Calculated properties

| Formula | Space group | Case | Theory | Remark | Result |
|---|---|---|---|---|---|
| wurtzite AlN | - | pair made of a hafnium dopant on an aluminum site and a nitrogen vacancy defect (HfAl–VN), charge -1, spin 1/2, about C1 symmetry, nucleus: Al with 4 N at 1.87 to 1.90 Å, 3.32 Å from the atom with the most spin | PBEsol on HSE06 geometries | - | e²qQ/h of ²⁷Al 1.77 MHz; integrated spin magnetization in the atom's Voronoi volume 0.002 electrons |
| alpha-Al2O3 | - | ruthenium interstitial (Ru(i)), charge +1, spin 1/2, about Ci symmetry, nucleus: Al with 6 O at 1.84 to 2.05 Å, 2.84 Å from the atom with the most spin, mean of 2 alike | DD-PBE0 on HSE06 geometries | - | e²qQ/h of ²⁷Al -1.97 MHz; integrated spin magnetization in the atom's Voronoi volume -0.002 electrons |
| monoclinic O2Zr | P21/c, monoclinic | pair made of an aluminum dopant on a zirconium site and a tantalum dopant on a zirconium site (AlZr–TaZr), charge +1, spin 1/2, about C1 symmetry, nucleus: Al with 6 O at 1.85 to 2.07 Å, part of the defect, 2.07 Å from the atom with the most spin | HSE06 | a lower, rearranged state exists; the sign means little, as η is near 1 | e²qQ/h of ²⁷Al -5.99 MHz; asymmetry of the EFG tensor 0.90 |
| cubic diamond (C) | - | pair made of aluminum at a substitutional site and a carbon self-interstitial (Al(C)–C(i)), charge 0, spin 1/2, about C1 symmetry, nucleus: Al with 5 C at 1.79 to 2.24 Å, part of the defect, 4.11 Å from the atom with the most spin | DD-PBE0 on HSE06 geometries | - | e²qQ/h of ²⁷Al 26.2 MHz; integrated spin magnetization in the atom's Voronoi volume 0.004 electrons |
| ferroelectric orthorhombic HfO2 | - | pair made of an aluminum dopant on a hafnium site and an aluminum dopant on a hafnium site (AlHf–AlHf), charge -1, spin 1/2, about C1 symmetry, nucleus: Al with 5 O at 1.87 to 2.18 Å, part of the defect, 2.73 Å from the atom with the most spin | r²SCAN on HSE06 geometries | this charge is never the stable one; the electron may be partly the host's own | e²qQ/h of ²⁷Al 6.22 MHz; integrated spin magnetization in the atom's Voronoi volume -0.002 electrons |
| cubic MgO | Fm-3m, cubic | pair made of an aluminum dopant on a magnesium site and the hydrogen interstitial (Al(Mg)–H(i)), charge +1, spin 1/2, about Cs symmetry, nucleus: Al with 6 O at 1.89 to 1.99 Å, part of the defect, 3.5 Å from the atom with the most spin | PBEsol on HSE06 geometries | this charge is never the stable one | e²qQ/h of ²⁷Al -3.91 MHz; integrated spin magnetization in the atom's Voronoi volume 0.005 electrons |
| beta-Ga2O3 | C2/m, monoclinic | pair made of an aluminum dopant on a gallium site and an iron dopant on a gallium site (AlGa–FeGa), charge 0, spin 5/2, on the Ga site with 6 O at a mean 2.00 Å and the Ga site with 6 O at a mean 2.00 Å, about C1 symmetry, nucleus: Al with 6 O at 1.89 to 2.00 Å, part of the defect, 3.03 Å from the atom with the most spin | DD-PBE0 on HSE06 geometries | - | e²qQ/h of ²⁷Al 2.34 MHz; integrated spin magnetization in the atom's Voronoi volume 0.002 electrons |
| zircon-type HfO4Si | - | pair made of an aluminum dopant on a silicon site and the hydrogen interstitial (Al(Si)–H(i)), charge -1, spin 1/2, about C1 symmetry, nucleus: Al with 4 O at 1.73 to 1.75 Å and 1 H at 1.93 Å, part of the defect, 1.93 Å from the atom with the most spin | PBEsol on HSE06 geometries | this charge is never the stable one | e²qQ/h of ²⁷Al -8.70 MHz; integrated spin magnetization in the atom's Voronoi volume 0.007 electrons |
| h-BN | - | pair made of an aluminum dopant on a boron site and a boron antisite on the nitrogen site (AlB–BN), at the measured lattice, charge +3, spin 1/2, about Cs symmetry, nucleus: Al with 3 N at 1.98 to 1.99 Å and 1 B at 2.13 Å, part of the defect, 2.13 Å from the atom with the most spin | PBEsol on HSE06 geometries | - | e²qQ/h of ²⁷Al 10.2 MHz; integrated spin magnetization in the atom's Voronoi volume 0.112 electrons |